First-principles data

With r²SCAN+rVV10 with HSE06 band edges, we obtain for K2NiF4-type Ba2ZrS4(001) contacted by hexagonal Mg(0001) (remark: this method failed a lab check: a barrier's change between two metals on one substrate) an n-SBH of -0.763 eV and a p-SBH of 2.13 eV.